DFT results

The reaction NH3(g) → NH2* + H* (dissociative adsorption; NH2 goes to the In atom and H to the P atom) at two bonded surface atoms (bare In and bare P) on InP(110) (clean surface) (1.47 nm² cell) was studied in RPBE//r²SCAN+rVV10 (remark: not checked against measurements), where its adsorption energy prior to reaction (negative values indicate binding) equals -0.71 eV, its reaction energy relative to the separated reactants equals 0.99 eV and its ΔE from the isolated reactants to the product at the lowest-energy site found equals 0.29 eV.
the bimolecular oxidative-addition reaction between RhCl3(g) and Si2H6(g) producing Rh(SiH3)2Cl3(g) was studied in transition-state theory with Eckart tunneling on PW6B95-D3(BJ)//ωB97X-D3(BJ) (remark: the same calculation in ωB97M-V missed its lab check on rates; in ωB97M-V at 300 °C it's limited by collisions, so only an upper bound; a ground state's spin is unsure; one step's saddle wasn't found in DFT; needs a change of spin, so may be far slower; overstated, as the saddle lies below the reactants; may be far slower at low pressure; a path in another spin may be far faster), where its decadic logarithm of the infinite-pressure rate coefficient in cm³ s⁻¹ molecule⁻¹ for the triplet route at 100 °C equals -9.5, its decadic logarithm of the infinite-pressure rate coefficient in cm³ s⁻¹ molecule⁻¹ for the triplet route at 200 °C equals -9.4, its decadic logarithm of the infinite-pressure rate coefficient in cm³ s⁻¹ molecule⁻¹ for the triplet route at 300 °C equals -9.4 and its decadic logarithm of the infinite-pressure rate coefficient in cm³ s⁻¹ molecule⁻¹ for the triplet route at 400 °C equals -9.4.
Within r2SCAN, an O atom (bonded to 2 Ga and 2 Zn; 3.00 Å from the defect) at an O vacancy (charge 0; the missing O was bonded to 1 Ga and 2 Zn; nearest metals Zn at 1.6 Å, Zn at 1.6 Å, Ga at 1.6 Å, Zn at 3.2 Å and Zn at 3.4 Å) in amorphous gallium-zinc oxide (1:5 Ga:Zn) (remark: such values missed their lab check; a learned potential made the glass; the sign means little, as η is near 1) is found to have a C_Q(¹⁷O) of 3.12 MHz and an electric field gradient asymmetry parameter of 0.98.
Within transition-state theory on RPBE//r²SCAN+rVV10, the reaction Ge-H* + AlMe3 → Ge-AlMe2* + CH4 (ligand exchange on a hydrogen-ended surface) on Ge(111):H with one H bonded to each outermost Ge (1.25 nm² cell) (remark: not checked against measurements) is found to have a log10 r (r in s⁻¹ per free site), from the gas phase at 1 Torr and 100 °C of -15.7, a log10 r (r in s⁻¹ per free site), from the gas phase at 1 Torr and 200 °C of -12.4, a log10 r (r in s⁻¹ per free site), from the gas phase at 1 Torr and 300 °C of -10.2 and a log10 r (r in s⁻¹ per free site), from the gas phase at 1 Torr and 400 °C of -8.7.
The Cu-C pair (Cu on Co's site and interstitial C) in Co (space group Fm-3m) (108-site supercell) was studied in r2SCAN, where its Cu–C distance in the lowest-energy configuration found equals 3.04 Å.
A Ga atom (bonded to 4 O at 1.82 to 1.87 Å) in amorphous oxide with a metal composition of In:Ga:Zn = 2:3:1 (defect-free, quenched sample 6) was studied in r²SCAN with semicore states (remark: such values missed their lab check; a learned potential made the glass), where its C_Q(⁷¹Ga) equals 12.8 MHz.
Within r²SCAN+rVV10, Ru(EtCp)2 adsorbed on fluorinated bixbyite Y2O3(111), with 3.1 bridging F per nm² (coverage 0.52 per nm², intact) is found to have a shortest bond from adsorbate C to surface Y of 3.04 Å, a largest Δd(Ru-C) on adsorption of -0.042 Å and a largest Δr(C–C) upon adsorption of 0.012 Å.
Within r2SCAN, cubic ZrN (space group Fm-3m) (in compression along [100], other stresses relaxed) (remark: past the first instability in r2SCAN) is found to have a lateral strain in the [010] direction at 14% axial compression of 3.2 %, a lateral strain in the [010] direction at 16% axial compression of 3.9 %, a lateral strain in the [010] direction at 18% axial compression of 4.8 %, a lateral strain in the [010] direction at 20% axial compression of 5.8 %, a lateral strain in the [010] direction at 22% axial compression of 7.2 % and a lateral strain in the [010] direction at 23% axial compression of 9.0 %.
The reaction NH3(g) + C2H5* → NH2* + C2H6(g) (exchange with a surface group; the molecule's H atom bonds to the surface group's C atom, and the rest of the molecule stays on the surface) at a surface Al atom on (10-10)-oriented AlN surface, otherwise free of adsorbates (a neighbouring N bears H, 1.23 nm² cell) was studied in r²SCAN+rVV10 (remark: its k-points omit Γ, so the gap may be too wide), where its E_LUMO − E_vac of the slab after reaction, with any gaseous byproduct removed equals -2.04 eV.
Within rev-vdW-DF2, the reaction H2* → 2 H* on Si-terminated Mo3Si(110) precovered with 17.7 H per nm² (1.35 nm² cell) (remark: this method missed its lab check on clean surfaces' barriers; the layer rearranges into a higher form than its reference, and a lower one may exist; an adsorbed state may be short-lived; the search may have missed a lower arrangement of the layer) is found to have a reverse E_a relative to isolated adsorbed products of 0.34 eV.
interstitial hydrogen in amorphous indium silicon oxide (In:Si = 14:1) (152-atom sample no. 2, Fermi level at the conduction band minimum, against ½H2) was studied in HSE06 (remark: a learned potential made the glass; not checked against measurements), where its site-minimum formation energy, charge +1 equals -1.48 eV and its formation energy at the most stable site in charge state -1 (hydride only at charge -1) equals 1.20 eV.
A complex of Sc on the Si site and Ga on the Si site (Sc_Si–Ga_Si) in 4H-SiC (4H polytype, charge -1, spin 1/2, on the hexagonal site of Si and the quasi-cubic site of Si, about Cs symmetry, nucleus: Ga with 4 C at 1.98 to 2.00 Å, part of the defect, 2.0 Å from the atom with the most spin) was studied in HSE06 (remark: the isotropic part lacks core polarization), where its ⁶⁹Ga A-tensor eigenvalue of least magnitude equals -79.9 MHz, its gallium-69 hyperfine parameter along the principal axis of second-strongest coupling equals -91.1 MHz and its largest-magnitude principal value of the ⁶⁹Ga hyperfine tensor equals -94.6 MHz.